First-principles data

compound  space group  system  functional  result
CrSnInF₆  P3  2D slab, 1 ML  LDA+U  largest single-site spin moment (m_max) 2.823 μ_B
Sn₃Ti₅  P6₃/mcm  Hf-for-Ti substitution (Hf_Ti) (15-fold site), sublattice concentration 1/20  DFT-PBEsol  density of states N(E) averaged over approximately EF ± 0.4 eV 0.905 states/eV per atom